Calculated properties

TiBiScRuO6 (R3) was studied in r2SCAN (remark: doubtful: it includes the strain energy of another functional's geometry), where its E_form equals -2.26 eV/atom.

An isolated sheet of BiSb3Te6 (Cm) (1-layer slab) was studied in PBE+D4 (remark: doubtful: it includes the strain energy of another functional's geometry), where its E_form equals -0.07 eV/atom.

HfZr4CN4 (R3m) was studied in MACE-MPA-0 (machine-learned potential), where its E_form equals -1.62 eV/atom.

Y2LuScTa4O16 (C2) was studied in PBE (remark: doubtful: it includes the strain energy of another functional's geometry), where its E_form equals -3.25 eV/atom.